DFT results

| Formula | Symmetry | Case | Method | Result |
|---|---|---|---|---|
| sodalite-type Mg$_4$P$_6$N$_{12}$S(2 1 1) | - | a half layer of N termination above N, from the bulk band edges | hybrid DFT (HSE06) | CBM depth below vacuum 0.82 eV |
| Sm$_3$Au$_3$Bi$_4$ | I$\bar{4}$3d, No. 220 | Sm antisite on the Au site, at the defect's most favorable μ limit | r2SCAN+rVV10 with HSE06 band edges | defect formation energy of the +2 charge state for E$_F$ at the valence band edge 3.72 eV; defect formation energy of the +1 charge state for E$_F$ at the valence band edge 4.02 eV; defect formation energy of the 0 charge state for E$_F$ at the valence band edge 4.70 eV; defect formation energy of the -1 charge state for E$_F$ at the valence band edge 5.67 eV; defect formation energy of the -2 charge state for E$_F$ at the valence band edge 6.76 eV |